triclinic Mg2Hg4S2TeSe3 [P1, #1] / PET-OMat-S+D3(BJ) (machine-learned potential) / G_Hill: 13.56 GPa / E_VRH: 37.18 GPa / frequency of the highest optical mode at Γ in the computed cell: 352.1 cm^-1 / energy of mixing ΔE_mix (reference states: MgHg2STe2 and MgHg2SSe2, both in space group Cm): -3.223 meV per atom / Poisson's ratio from the Hill-averaged bulk and shear moduli: 0.371 / longitudinal wave speed cL in a polycrystal: 3.223 km s⁻¹
orthorhombic Nb6Mo5Mn [Immm, #71], neutral molybdenum vacancy (site 3 of 3), relative to the pure elements, supercell of 24 atoms / PBEsol / defect formation enthalpy ΔHf: 2.8 eV
BaZn3Ga [I4mm], (100) surface, 4.5 Å film / BEEF-vdW / electron work function: 3.1 eV
trigonal Li9Mg2CoO3 [P-3m1, #164] / AM05+U / electronic DOS in a window of about ±0.4 eV centered on the Fermi energy: 0.484 states/eV per atom / electron spin polarization in an energy window around EF: -41.23 % / highest spin moment of any atom: 2.143 μB
rhombohedral Y3O [R-3c, #167], substitutional phosphorus on the oxygen site, 1 out of 8 / r2SCAN / substitution energy: 3.4 eV
CdMgZnS3 [Pm] / PBEsol / average distance between Zn and its 4 nearest neighbours: 2.353 Å / average distance between Mg and its 4 nearest neighbours: 2.452 Å
monoclinic NbS2Br2 [C2/m, #12], nanosheet, N = 3 layers / LDA / ionisation energy: 5.8 eV
double perovskite Sr2InNbO6(010) [P21/c, #14], 8.6 Å slab / HSE06 / ionisation energy: 6.7 eV